Calculated properties

The (100) surface of Mg3SnSe4 (I-42m) (12.3 Å film) was studied in HSEsol, where its IP equals 6.01 eV.

Ba3LaAu4 (P4/mmm) was studied in r²SCAN+SOC, where its density of electronic states g(E) within roughly 0.4 eV on either side of the Fermi level equals 0.714 states/eV per atom.

Within MACE-MPA-0 (machine-learned potential), the (101) surface of Ba2La4Sb3O2 (I4/mmm) (9.7 Å film) is found to have a surface energy of 0.57 J/m2.

Within DFT-LDA, lanthanum scandate (P21/m) (remark: doubtful: it includes the strain energy of another functional's geometry) is found to have an enthalpy of formation of -3.83 eV/atom.